Simulation summary

Q: What does optB88-vdW//rev-vdW-DF2 give for a layer of adsorbed CH3O on Si-terminated HfSi(210) (lattice parameters b < c < a) (1.07 nm² cell) (remark: not checked against measurements; the surface itself rearranges; at best metastable in rev-vdW-DF2; may be far too high, as forms that rebuild the surface were set aside)?
A: The average formation energy per adsorbate at a coverage of 12.2 nm⁻², relative to gas-phase CH4, H2O and H2 is 0.36 eV.

Task: estimate the RPBE//rev-vdW-DF2 result for an atomic phosphorus overlayer on the Mo/Si-terminated tetragonal MoSi2(110) surface (1.25 nm² cell) (remark: not checked against measurements).
Answer: adsorbate formation energy averaged over the layer, 0.8 nm⁻², with chemical potentials set by PH3(g) and H2(g) -1.38 eV, adsorbate formation energy averaged over the layer, 2.4 nm⁻², with chemical potentials set by PH3(g) and H2(g) -1.21 eV, adsorbate formation energy averaged over the layer, 5.6 nm⁻², with chemical potentials set by PH3(g) and H2(g) -0.91 eV, adsorbate formation energy averaged over the layer, 8.0 nm⁻², with chemical potentials set by PH3(g) and H2(g) -0.63 eV, adsorbate formation energy averaged over the layer, 11.2 nm⁻², with chemical potentials set by PH3(g) and H2(g) -0.42 eV and adsorbate formation energy averaged over the layer, 13.6 nm⁻², with chemical potentials set by PH3(g) and H2(g) -0.24 eV

Q: What does r²SCAN+rVV10//rev-vdW-DF2 give for Cl-covered Ni(111) surface (atomic Cl adlayer) (0.85 nm² cell) (remark: not checked against measurements; lies above a mixture of thinner and denser layers in rev-vdW-DF2)?
A: The average formation energy per adsorbed species at 11.8 per square nanometre, relative to Cl2 in the gas phase is -1.66 eV.

Q: What does r²SCAN+rVV10//rev-vdW-DF2 give for F-covered Mo(111) surface (atomic F adlayer) (1.2 nm² cell) (remark: the surface itself rearranges; at best metastable in rev-vdW-DF2; may be far too high, as forms that rebuild the surface were set aside)?
A: The average formation energy per adsorbed species at 21.6 per square nanometre, relative to F2 in the gas phase is -3.61 eV.

Q: What does RPBE//rev-vdW-DF2 give for an adlayer of atomic O on Al/Co-terminated CoAl(110) (0.91 nm² cell) (remark: not checked against measurements; the surface itself rearranges; may include the slab's own magnetism; the program warned about an electronic state)?
A: The average formation energy per adsorbed species at 13.2 per square nanometre, relative to O2 in the gas phase is -2.75 eV.

Task: estimate the r²SCAN+rVV10//rev-vdW-DF2 result for SiF adlayer on the Co/Si-terminated CoSi2(110) surface (1.21 nm² cell) (remark: not checked against measurements; at best metastable in rev-vdW-DF2).
Answer: average formation energy per adsorbate at a coverage of 12.4 nm⁻², relative to gas-phase HF, SiH4 and H2 -1.61 eV

Task: estimate the r²SCAN+rVV10//rev-vdW-DF2 result for CN adlayer on the N/Ti-terminated TiN(100) surface (1.07 nm² cell) (remark: not checked against measurements).
Answer: average formation energy per adsorbate at a coverage of 6.5 nm⁻², relative to gas-phase CH4, NH3 and H2 2.97 eV, average formation energy per adsorbate at a coverage of 8.4 nm⁻², relative to gas-phase CH4, NH3 and H2 3.14 eV, average formation energy per adsorbate at a coverage of 10.2 nm⁻², relative to gas-phase CH4, NH3 and H2 3.48 eV and average formation energy per adsorbate at a coverage of 11.2 nm⁻², relative to gas-phase CH4, NH3 and H2 3.67 eV

Task: estimate the optB88-vdW//rev-vdW-DF2 result for CH3O on Ru(10-11) (0.93 nm² cell) (remark: the surface itself rearranges).
Answer: average formation energy per adsorbate at a coverage of 13.0 nm⁻², relative to gas-phase CH4, H2O and H2 1.27 eV

Q: What does r²SCAN+rVV10//rev-vdW-DF2 give for adsorbed layer of Cl atoms on Si-terminated Mo3Si(110) (1.35 nm² cell) (remark: not checked against measurements; the surface itself rearranges)?
A: The average formation energy per adsorbed species at 10.3 per square nanometre, relative to Cl2 in the gas phase is -1.81 eV and the average formation energy per adsorbed species at 11.8 per square nanometre, relative to Cl2 in the gas phase is -1.63 eV.

Q: What does r²SCAN+rVV10//rev-vdW-DF2 give for the NH2 adlayer on the Si-terminated ZrSi2(021) surface (c < a < b) (0.92 nm² cell) (remark: not checked against measurements; the surface itself rearranges; at best metastable in rev-vdW-DF2; may be far too high, as forms that rebuild the surface were set aside)?
A: The adsorbate formation energy averaged over the layer, 15.3 nm⁻², with chemical potentials set by NH3(g) and H2(g) is -0.24 eV.

Q: What does r²SCAN+rVV10//rev-vdW-DF2 give for rhodium adatoms on the (111) face of rhodium (1.01 nm² cell) (remark: not checked against measurements; the slab's lower magnetic state isn't used)?
A: The average formation energy per adsorbate with respect to solid Rh, 1.0 adsorbates/nm² is 1.62 eV and the average formation energy per adsorbate with respect to solid Rh, 15.9 adsorbates/nm² is 0.00 eV.

Task: estimate the optB88-vdW//rev-vdW-DF2 result for an adlayer of atomic Mo on Mo/N-terminated β-Mo2N(001) (1.08 nm² cell) (remark: not checked against measurements; the surface itself rearranges; at best metastable in rev-vdW-DF2; lies above a mixture of thinner and denser layers in rev-vdW-DF2).
Answer: average formation energy per adsorbate with respect to solid Mo, 9.3 adsorbates/nm² 0.93 eV

Q: What does RPBE//rev-vdW-DF2 give for an adlayer of CH3O on Si-terminated PtSi(011) (axes b < a < c) (1.58 nm² cell) (remark: not checked against measurements; the surface itself rearranges)?
A: The average formation energy per adsorbate at a coverage of 5.7 nm⁻², relative to gas-phase CH4, H2O and H2 is 0.28 eV and the average formation energy per adsorbate at a coverage of 6.3 nm⁻², relative to gas-phase CH4, H2O and H2 is 0.45 eV.

Task: estimate the r²SCAN+rVV10//rev-vdW-DF2 result for an overlayer of Ta atoms on ε-TaN(10-11) (N termination) (1.12 nm² cell) (remark: not checked against measurements; lies above a mixture of thinner and denser layers in rev-vdW-DF2).
Answer: average formation energy per adsorbate with respect to solid Ta, 3.6 adsorbates/nm² 1.02 eV, average formation energy per adsorbate with respect to solid Ta, 5.4 adsorbates/nm² 0.95 eV, average formation energy per adsorbate with respect to solid Ta, 7.1 adsorbates/nm² 0.85 eV, average formation energy per adsorbate with respect to solid Ta, 8.9 adsorbates/nm² 0.76 eV, average formation energy per adsorbate with respect to solid Ta, 10.7 adsorbates/nm² 0.66 eV and average formation energy per adsorbate with respect to solid Ta, 12.5 adsorbates/nm² 0.59 eV

Task: estimate the RPBE//rev-vdW-DF2 result for an adsorbate layer of CN on TaSi2(10-12) with Si termination (1.53 nm² cell) (remark: not checked against measurements; the surface itself rearranges; lies above a mixture of thinner and denser layers in rev-vdW-DF2).
Answer: average formation energy per adsorbate at a coverage of 7.9 nm⁻², relative to gas-phase CH4, NH3 and H2 2.92 eV

Task: estimate the optB88-vdW//rev-vdW-DF2 result for an adlayer of atomic H on Al-terminated Al3Ta(110) (1.4 nm² cell) (remark: not checked against measurements).
Answer: average formation energy per adsorbed species at 0.7 per square nanometre, relative to H2 in the gas phase 0.05 eV, average formation energy per adsorbed species at 6.5 per square nanometre, relative to H2 in the gas phase -0.12 eV, average formation energy per adsorbed species at 8.6 per square nanometre, relative to H2 in the gas phase -0.14 eV, average formation energy per adsorbed species at 10.8 per square nanometre, relative to H2 in the gas phase -0.14 eV and average formation energy per adsorbed species at 12.9 per square nanometre, relative to H2 in the gas phase -0.14 eV